| Crystal | System | Theory | Remark | Result |
|---|---|---|---|---|
| the reaction SiClF3* → SiF3* + Cl* on Co/Si-terminated CoSi(100) | - | harmonic transition-state theory on RPBE//rev-vdW-DF2 | DFT didn't follow the whole path | lg(k_rev/s⁻¹) at 300 °C, site-normalised, unit coverages -0.7; log10 of the reactive sticking coefficient at 300 °C -10.9 |
| Th at the Ir(111)/β-Si3N4(0001) coincidence interface | interfacial solute density of one atom per 1.60 nm², 25:3 surface cells in coincidence at 30°, Si3N4 side strained by 3.2% and 3.2% | r²SCAN | this method missed its lab check; an idealized interface, with no sites tried inside the Si3N4; includes a transfer of charge that parted faces wouldn't have | change in ideal work of separation per segregant atom, Rice-Wang thermodynamic model, segregant on the Si3N4 fracture surface (negative if embrittling) 2.14 eV; areal change in work of separation caused by the solute (negative if embrittling), solute on the Si3N4 fracture surface 0.21 J/m^2 |
| H-covered Si(001)-2×1, with one P atom just under the site | reaction H(g) + H* → H2(g) (abstraction by a radical) at a surface Si atom, 2.36 nm² supercell | rev-vdW-DF2//r²SCAN+rVV10 | not checked against measurements | binding energy before reaction (negative if bound) -0.08 eV; E(separated products) − E(separated reactants) -2.44 eV; reaction energy from separated reactants to adsorbed products, before desorption -2.48 eV; desorption energy of the volatile product 0.05 eV |
| initially bare amorphous InGaZnO4 slab with 3.4 O/nm² removed and 2 F added in place of each | reaction O(surface) + 2 HF(g) → 2 F(surface) + H2O(g), 1.16 nm² supercell | rev-vdW-DF2//r²SCAN+rVV10 | not checked against measurements; a rebuilt layer, which a real surface needn't reach; one patch of a glass that a learned potential made | coverage-averaged reaction energy, 0 → this coverage -1.71 eV; ΔE_r averaged over the coverage interval starting at 1.7 nm⁻² and ending at this coverage -1.66 eV |